First-principles data

1. antipolar o-Hf₀.₅Zr₀.₅O₂ (100) film (Pbca, freestanding, 6 cation layers thick), indexed using lattice parameters 10.0, 5.2 and 5.1 Å, alternating planes of hafnium and zirconium, uptake of 1 HF per 27 Å² cell on each face: one-shot HSE06 on r2SCAN+rVV10 orbitals and geometries (remark: not checked against measurements) surface energy (mean of both faces, relative to the crystal and free HF at 0 K) 0.5 J/m², energy relative to the bulk monoclinic (P21/c) phase and free HF at 0 K 194.0 meV per cation, energy of the crystal that it was cut from relative to the bulk monoclinic (P21/c) phase 54.8 meV per cation
2. a free-standing (011) film of 3 cation layers cut from non-polar orthorhombic (Pbcn) HfO2, indexed on a 4.9 × 5.7 × 5.2 Å cell, bare: LDA on r2SCAN+rVV10 geometries (remark: not checked against measurements; it may have no barrier to the lower form; only metastable) surface energy (mean of both faces) 2.1 J/m², energy relative to the bulk monoclinic (P21/c) phase 1809.7 meV per cation, magnitude of the difference between its faces' vacuum levels 0.14 eV